Computed values

| compound | space group | theory | DOS at the Fermi level [per eV per atom] |
|---|---|---|---|
| Ba2 Mg1 N4 Re1 | P21/m, No. 11 | r2SCAN | 0.45 |
| Pd4 Ru1 Ti5 | P4/mmm, No. 123 | r2SCAN | 0.79 |
| Ca3 Ge4 Ru4 | I-43m, No. 217 | r2SCAN | 0.35 |
| YPt2Sn | P21/m | r2SCAN | 0.36 |
| B1 La1 Pd6 | R-3m, No. 166 | r2SCAN | 0.34 |
| Ir3 Sn4 Sr2 Zn1 | P-4m2, No. 115 | r2SCAN | 0.61 |
| Ge3 Pt4 Sb1 Sr2 | P-4m2, No. 115 | r2SCAN | 0.44 |
| Ca1 Ga3 Ni1 | I4mm, No. 107 | r2SCAN | 0.44 |